Si(001)-2×1 surface without adsorbates, band of the antisymmetric Si-Cl stretch of Cl bonded to Si (2 modes per cell) at the reacting site after the step SiHCl3(g) → SiCl3* + H* (at the two atoms of one dimer (bare Si and bare Si)), 2.4 nm² surface cell; r2SCAN+rVV10 (remark: not checked against measurements; this method's intensities are noisy on Si and Ge, and weak ones by twofold or more; the product may have lower forms); infrared intensity (per cell, field normal to the surface) 48 km/mol
α-cristobalite SiO2(101) with 4.9 single silanols per nm², band of the O-H stretch of weakly hydrogen-bonded OH bonded to Si (4 modes per cell), 1.6 nm² cell; PBEsol (remark: not checked against measurements; rough, from few k-points); infrared intensity (per cell, summed over both in-plane directions) 2100 km/mol